* amorphous HfO2 with 6.7 F per nm², reaction MoO2Cl2 → MoO2Cl* + Cl*, 1.19 nm² cell: optB88-vdW//r²SCAN+rVV10 (remark: r2SCAN+rVV10 missed its lab check on barriers; one patch of a glass that a learned potential made; the slab has a lower form) apparent barrier (transition state vs. separated reactants) -0.03 eV
* clean tungsten (110) surface, reaction [C4H9S]* + Zr(NMe2)4 → NMe2* + [C4H9S]Zr(NMe2)3 (Zr(NMe2)4 = tetrakis(dimethylamido)zirconium) at a full inhibitor layer of butanethiol (bound by BuSH → C4H9S* + ½ H2; 6.1 per nm²), 1.48 nm² supercell, gas pressure 10 Pa: transition-state theory on rev-vdW-DF2//r²SCAN+rVV10 (remark: not checked against measurements; an inhibitor lifts off the surface, over an unknown barrier; from a constrained structure, not a true saddle; the final products' energy is unknown; with estimated vibrations) log10 of net reaction events per site per second at 150 °C, disregarding competing reactions -98.5, log10 of net reaction events per site per second at 250 °C, disregarding competing reactions -81.1, log10 of net reaction events per site per second at 350 °C, disregarding competing reactions -69.2
* bare TiN(100) slab, reaction [C4H9S]* + ZnEt2 → Et* + [C4H9S]ZnEt (ZnEt2 = diethylzinc) at a full inhibitor layer of butanethiol (bound by BuSH → C4H9S* + ½ H2; 5.6 per nm²), lateral cell area: 1.78 nm²: optB88-vdW//r²SCAN+rVV10 (remark: not checked against measurements; other bonds change too; the reference layer relaxed to a lower form) overall energy change of reaction from isolated reactants to isolated products 2.25 eV
* a-Al2O3 with a surface OH coverage of 7.2 per nm², MoCl5 adsorbed on a full inhibitor layer of FC6H4NH2 (bound by FC6H4NH2 + OH* → C6H5NF* + H2O; 3.6 per nm²), lateral cell area: 1.11 nm²: r²SCAN+rVV10 (remark: one patch of a glass that a learned potential made; the adsorbed precursor is ionized, so this holds only at about one per cell; the slab has a lower form) shortest distance from the molecule's Cl to an inhibitor's H 2.48 angstrom, minimum Cl(molecule)–H(surface) distance 2.31 angstrom, h(Mo) of the precursor above the uppermost heavy atom of the unperturbed layer -2.9 angstrom, Bader net charge of the adsorbate -0.83 e
* amorphous SiO2 with 4.1 OH per nm², reaction O-H* + Ir(MeCp)(chd) → O-Ir(MeCp)(chd·H)* (Ir(MeCp)(chd) = (1,3-cyclohexadiene)(methylcyclopentadienyl)iridium) at a full inhibitor layer of (dimethylamino)trimethylsilane (bound by SiMe3(NMe2) + H* → SiC3H9* + C2H7N; 2.8 per nm²), 1.45 nm² cell, gas at 10 Pa: transition-state theory on HSE06-D3(BJ)//r²SCAN+rVV10 (remark: not checked against measurements; from a constrained structure, not a true saddle; one patch of a glass that a learned potential made; the slab has a lower form; with estimated vibrations) log10(k/s⁻¹) from the adsorbed state at 250 °C -41.7
* Si(110), with one H on each top Si atom, reaction Si-H* + Si3H8 → Si-SiH2(SiH3)* + SiH4, 1.25 nm² cell: rev-vdW-DF2//r²SCAN+rVV10 (remark: r2SCAN+rVV10 missed its lab check on barriers) Ea from the adsorbed state 2.37 eV, apparent barrier (transition state vs. separated reactants) 2.01 eV
* clean copper (100) surface, reaction MoCl5 → MoCl4* + Cl* at a full inhibitor layer of (dimethylamino)trimethylsilane (bound by SiMe3(NMe2) → SiC5H14N* + ½ H2; 2.0 per nm²), lateral cell area: 1.01 nm²: r²SCAN+rVV10 (remark: not checked against measurements; an unconfirmed saddle) apparent barrier (transition state vs. separated reactants) -2.23 eV, change in transition-state energy due to the inhibitor (inhibited − uninhibited, most favorable site on each) 1.97 eV
* bare Ru(0001), reaction [C4H9Si]H* + HfCl4 → [C4H9Si]HfCl3* + HCl at a full inhibitor layer of butylsilane (bound by SiH3(nBu) → SiC4H10* + H2; 6.3 per nm²), less one molecule per cell,, 1.57 nm² cell, gas at 10 Pa: transition-state theory on r²SCAN+rVV10 (remark: not checked against measurements; from a constrained structure, not a true saddle; other bonds change too; the reference layer relaxed to a lower form; the separated products may be too high; the top may be a constrained point on the way into the layer; with estimated vibrations) log10 of net reaction events per site per second at 150 °C, disregarding competing reactions -27.6, log10 of net reaction events per site per second at 250 °C, disregarding competing reactions -22.4, log10 of net reaction events per site per second at 350 °C, disregarding competing reactions -18.8
* clean molybdenum (110) surface, reaction Ru(tmm)(CO)3 → Ru(tmm)(CO)2* + CO* (Ru(tmm)(CO)3 = tricarbonyl(trimethylenemethane)ruthenium) at a full inhibitor layer of trimethoxy(propyl)silane (bound by Si(nPr)(OMe)3 → SiC5H13O2* + CH2O* + ½ H2; 2.0 per nm²), 1.54 nm² supercell, gas pressure 10 Pa: transition-state theory on rev-vdW-DF2//r²SCAN+rVV10 (remark: not checked against measurements; from a constrained structure, not a true saddle; the inhibitors move aside, over an unknown barrier; the product can fall back, so it assumes a further step that takes 1 s; the top may be a constrained point on the way into the layer; with estimated vibrations) log10 of net reaction events per site per second at 150 °C, disregarding competing reactions -9.3